Formula  System  Method  Remark  Impurity segregation energy with respect to the substitutional position in bulk W (negative = attractive) [eV]
P at the coincidence boundary between W (001) and TiN (001)  energetically preferred interstitial site, solute coverage of one atom per 0.80 nm², surface unit cells matched 8:9, relative rotation 45°, -0.2% and -0.2% strain on TiN  DFT (r2SCAN)  not checked against measurements; an idealized interface, with no sites tried inside the TiN  -3.25